{"formula": "KCo4(PO4)3", "sg": "Pnnm, No. 58", "xc": "r2SCAN+U", "mean K Bader volume [Å3]": 19.9, "mean Co Bader volume [Å3]": 9.8, "mean P Bader volume [Å3]": 2.8, "mean O Bader volume [Å3]": 14.5}
{"formula": "KCuScF6", "sg": "C2", "xc": "r2SCAN+U", "mean K Bader volume [Å3]": 20.6, "mean Cu Bader volume [Å3]": 9.2, "mean Sc Bader volume [Å3]": 8.2, "mean F Bader volume [Å3]": 16.6}
{"formula": "BaPd5In2", "sg": "Immm, No. 71", "xc": "r2SCAN", "mean Ba Bader volume [Å3]": 25.2, "mean Pd Bader volume [Å3]": 20.5, "mean In Bader volume [Å3]": 18.8}
{"formula": "C12H8Cl2N2O2Os", "sg": "Pc", "xc": "r2SCAN+rVV10", "mean N Bader volume [Å3]": 12.0, "mean H Bader volume [Å3]": 6.1, "mean Os Bader volume [Å3]": 13.9, "mean C Bader volume [Å3]": 10.5, "mean O Bader volume [Å3]": 20.0, "mean Cl Bader volume [Å3]": 33.5}
{"formula": "Ba2CuZnMn2F14", "sg": "C2/c", "xc": "r2SCAN+U", "mean Ba Bader volume [Å3]": 23.0, "mean Cu Bader volume [Å3]": 9.1, "mean Zn Bader volume [Å3]": 9.1, "mean Mn Bader volume [Å3]": 7.4, "mean F Bader volume [Å3]": 13.1}
{"formula": "Ca11Si9As16", "sg": "P1, No. 1", "xc": "r2SCAN", "mean Ca Bader volume [Å3]": 14.4, "mean Si Bader volume [Å3]": 15.1, "mean As Bader volume [Å3]": 34.6}
{"formula": "La5Ge3S", "sg": "P6_3/mcm, No. 193", "xc": "r2SCAN", "mean La Bader volume [Å3]": 24.6, "mean Ge Bader volume [Å3]": 36.3, "mean S Bader volume [Å3]": 24.5}
{"formula": "Li2GeSiS4", "sg": "Pmn2_1, No. 31", "xc": "r2SCAN", "mean Li Bader volume [Å3]": 3.8, "mean Ge Bader volume [Å3]": 20.5, "mean Si Bader volume [Å3]": 5.8, "mean S Bader volume [Å3]": 32.2}
{"formula": "Heusler Fe2VAl", "xc": "r2SCAN", "mean Fe Bader volume [Å3]": 15.6, "mean V Bader volume [Å3]": 9.2, "mean Al Bader volume [Å3]": 4.8}
{"formula": "Ca4AcO(BO3)3", "sg": "Cm, No. 8", "xc": "r2SCAN", "mean Ca Bader volume [Å3]": 12.1, "mean Ac Bader volume [Å3]": 21.3, "mean B Bader volume [Å3]": 1.7, "mean O Bader volume [Å3]": 16.4}
{"formula": "Hf2Pd9Zn", "sg": "P4/mmm, No. 123", "xc": "r2SCAN", "mean Hf Bader volume [Å3]": 12.3, "mean Pd Bader volume [Å3]": 16.5, "mean Zn Bader volume [Å3]": 11.8}
{"formula": "TaW", "sg": "Pm-3m, No. 221", "xc": "r2SCAN", "mean Ta Bader volume [Å3]": 14.7, "mean W Bader volume [Å3]": 18.9}